DFT results

Within HSE06, V_O + 2H near the interface of a-Al2O3 on bixbyite In2O3(001) (2.4 Å into the bixbyite In2O3 from interface 1) (remark: one site in one model; a metastable level; the passivant doesn't stay bonded at the defect; a nearby site is lower; a lower state of another sort isn't counted; its depth differs with its charge; this method missed its lab check) is found to have an E(+4/+3) − EV in bixbyite In2O3 of 2.56 eV.